| compound | case | functional | remark | result |
|---|---|---|---|---|
| SiB₃(010) [Imma] covered by LaGa₂(101̄1) [P6/mmm] | - | r2SCAN+rVV10 | this method failed a lab check: work of separation | separation work 2.19 J/m² |
| Ir(111) [Fm3̄m] on BeO(0001)A [P6₃mc] | - | r2SCAN+rVV10 with HSE06 band edges | this method failed a lab check: a barrier's change between two metals on one substrate | φ_Bn 5.77 eV; φ_Bp 3.82 eV |
| ZrO₂(110) [Fm3̄m] deposited on C(110) [Fd3̄m] | - | r2SCAN+rVV10 with HSE06 band edges | - | valence band offset of ZrO₂ with respect to C -3.09 eV; conduction band offset of ZrO₂ with respect to C -3.40 eV |
| Cu₂O(110) [Pn3̄m] covered by MgSc₂S₄(110) [Fd3̄m] | - | r2SCAN+rVV10 | - | separation work 1.29 J/m²; shortest distance across the interface 1.99 Å; interface dipole -0.11 eV |
| InGaAs₂(001) [P4̄m2] [zincblende (100)] covered by NiO(100) [Fm3̄m] | - | r2SCAN+rVV10 | - | separation work 1.04 J/m²; shortest distance across the interface 1.97 Å; interface dipole -0.77 eV |
| crystalline TaVC2 on amorphous HfSiO4 with 7 O/nm² between them | - | r2SCAN with HSE06 band edges | a learned potential made the glass; doubtful | φ_Bp 4.516 eV |
| BaₓPb₁₋ₓHfO₃ (x = 0.5)/YInₓLu₁₋ₓO₃ (x = 0.5) heterojunction (substrate: PbSnO₃(001)) | - | a dielectric-dependent hybrid + spin-orbit coupling | this method failed a lab check: barrier for electrons | conduction band offset of YIn₀.₅Lu₀.₅O₃ with respect to Ba₀.₅Pb₀.₅HfO₃ 1.607 eV |
| GaP₁₋ₓSbₓ (x = 0.75)/InₓGa₁₋ₓP (x = 0.9375) heterojunction (substrate: In₀.₉₃₇₅Ga₀.₀₆₂₅P(001)) | - | HSE06 + spin-orbit coupling | - | conduction band offset of In₀.₉₃₇₅Ga₀.₀₆₂₅P with respect to GaP₀.₂₅Sb₀.₇₅ -0.461 eV; valence band offset of GaP₀.₂₅Sb₀.₇₅ with respect to In₀.₉₃₇₅Ga₀.₀₆₂₅P 0.995 eV; calculated band gap E_g of GaP₀.₂₅Sb₀.₇₅ 0.877 eV; calculated band gap E_g of In₀.₉₃₇₅Ga₀.₀₆₂₅P 1.412 eV |
| Pnma Cs2S(001) on Pna21 BiInO3(100) | - | r2SCAN+rVV10 with HSE06 band edges | - | valence band offset of Cs₂S with respect to BiInO₃ 0.93 eV |
| P in place of Si at the interface of SiO2 on Si(001), abrupt model | 1.69×10¹⁴ per cm² | DFT-r2SCAN | energies inside the oxide are probably several eV too high; an idealized interface; this method failed its lab check | relative energy when substituting for Si in the bulk-like region of Si (main interface site = 0) 0.22 eV; energy change on moving the solute from the main interface site to a substitutional site in the 6th Si atomic layer 0.24 eV; solute energy relative to the main interface site (Si site, third atomic layer on the Si side) 0.34 eV; energy for Si-site substitution in the second atomic layer of Si with respect to the main interfacial site 0.00 eV; energy with respect to the main interfacial site when replacing Si in the first atomic layer of silicon 2.23 eV; site energy when replacing oxygen in the interior of SiO₂, with the main interface site taken as zero 1.48 eV |
| a-Ta₀.₈Ca₀.₂O₁.₆N₀.₄/GaN | - | r2SCAN with hybrid band edges | a learned potential made the glass | valence band offset of GaN with respect to Ta₀.₈Ca₀.₂O₁.₆N₀.₄ 0.347 eV |
| SrIn₂P₂(0001) [P6₃/mmc] covered by PrCd(111) [Pm3̄m] | - | r2SCAN+rVV10 | - | shortest distance across the interface 2.83 Å; interface dipole -1.80 eV |
| Ga₂O₃(100) [C2/m] covered by TiAl₃(001) [I4/mmm] | - | r2SCAN+rVV10 | - | shortest distance across the interface 1.94 Å; interface dipole 0.35 eV |
| RuAl(110)/layered boron nitride-type BN(0001) | - | r2SCAN+rVV10 with HSE06 band edges | - | φ_Bn 3.02 eV |
| crystalline Nb/a-HfO₂, interfacial oxygen 4.5 nm⁻² | - | DFT-r2SCAN | a learned potential made the glass; this method failed its lab check | Φ_m,eff 3.972 eV |
| In₀.₀₆₂₅Ga₀.₉₃₇₅As₀.₆₈₇₅Sb₀.₃₁₂₅/HgₓZn₁₋ₓSe (x = 0.5) heterojunction (substrate: InP(110)) | - | HSE06 + spin-orbit coupling | this method failed a lab check: barrier for electrons | conduction band offset of Hg₀.₅Zn₀.₅Se with respect to In₀.₀₆₂₅Ga₀.₉₃₇₅As₀.₆₈₇₅Sb₀.₃₁₂₅ -0.501 eV |